Computed values

r2SCAN+rVV10 gives AuPuI6 [P-1] an E_f of -0.70 eV atom⁻¹. r2SCAN+rVV10 predicts that AuRhTe₂ [R-3m, No. 166] has an E_f of -0.22 eV atom⁻¹. r²SCAN predicts that Ca₅Si₇ [P-62m, No. 189] has an E_f of -0.49 eV atom⁻¹. r²SCAN predicts that HfRhIr₂ [P4/mmm, No. 123] has an E_f of -0.83 eV atom⁻¹. r²SCAN predicts that HfTi₄Os [C2/m, No. 12] has an E_f of -0.29 eV atom⁻¹. r2SCAN+rVV10 gives ordered Sn₀.₅Ge₀.₅Te [Pnma, No. 62] an E_f of -0.07 eV atom⁻¹. r2SCAN+rVV10 predicts that KAgHg2Cl8 [P-1] has an E_f of -0.94 eV atom⁻¹. r2SCAN+rVV10 predicts that Tc₃Se₄I [P2₁/c, No. 14] has an E_f of -0.60 eV atom⁻¹.